Computed values

Formula	Space group	System	experiment	Theory	Remark	Result
ScSb₃Se₃Te₃	#8	1 GPa	-	PBE	-	lattice constant a 14.27 Å; lattice constant b 4.030 Å; lattice constant c 10.55 Å; density 5.643 g/cm³; mean distance to the nearest neighbour 2.757 Å; shortest distance from Sb to its first shell of neighbours 2.734 Å
La₂PtTiS₆	#225	-	-	r²SCAN	-	density of states within about 0.2 eV of the Fermi level 0.279 states/eV per atom
indium sesquioxide	#60	-	-	revPBE+D3(BJ)	doubtful: it includes the strain energy of another functional's geometry	energy relative to the R-3c structure 8.63 meV/atom
ordered Hg₀.₄Mg₀.₆S₀.₈Se₀.₂	#160	+2% equibiaxial strain in (0001)	-	PBEsol	doubtful: the gap is so narrow that the bands may be inverted	mean electron effective mass 0.07 electron masses
ordered Cd₀.₂₅Zn₀.₇₅Se₀.₅Te₀.₅	#6	+2.4% equibiaxial strain in (001)	-	Stillinger-Weber (force field)	-	volume 27 Å³ per atom
4H hexagonal elemental silver	-	initialized in the P63/mmc phase	Ag (Fm-3m): Poisson's ratio 0.367 (isotropic), longitudinal speed of sound 3.7 km/s; Ag (fcc, Fm-3m): shear modulus 29 GPa, Young's modulus 75.8 GPa	r²SCAN	-	density of states within about 0.2 eV of the Fermi level 0.264 states/eV per atom; shear modulus (Hill average) 30.56 GPa; Young's modulus (Hill average) 83.52 GPa; energy relative to the fcc structure 3.62 meV/atom; Poisson's ratio (Hill average) 0.367; longitudinal speed of sound in a polycrystal 3.746 km/s
PtMo₂ReS₈	#156	-	-	PBE	-	density of states within about 0.4 eV of the Fermi level 0.432 states/eV per atom; largest spin moment on one atom 0.000 μB
NbWReS₆	-	sheet, strained +3.6% along both in-plane axes	-	r²SCAN	-	electron affinity 5.0 eV
Sn₅SiGe₆	#156	-2% equibiaxial strain in (112̄0)	-	SevenNet-0+D3(BJ) (machine-learned potential)	-	volume 27 Å³ per atom
Mo2SSe3	-	sheet	-	HSE06@PBE	doubtful	ionization potential 5.4 eV
Y2CoTiO6	P4/mmm	-	-	PBEsol	doubtful	spin polarisation near the Fermi level 6.70 %
Pb2ZrTiO6	Pmm2	-0.5% biaxial strain in the (100) plane	-	LDA	-	energy relative to the unstrained cell 0.497 meV/atom; mean in-plane stress, positive in tension -1.155 GPa
GeSc₂SeTe₃	#44	-1.5% equibiaxial strain in (100)	-	PBEsol	-	energy relative to the unstrained cell 6.058 meV/atom; mean in-plane stress, positive in tension -2.415 GPa
Ga3As2Sb	Imm2	-3% biaxial strain in the (100) plane, other dimensions held	-	HSE06@PBE	-	calculated smallest direct gap 1.175 eV
Ba2LaCo3O7	Pmmm	-	-	PET-OMat-S (machine-learned potential)	-	shear modulus (Hill average) 55.46 GPa; Young's modulus (Hill average) 141.7 GPa
BaSrF4	P4/nmm	-	-	PET-MAD-S 1.6 (machine-learned potential)	-	volume 18 Å³ per atom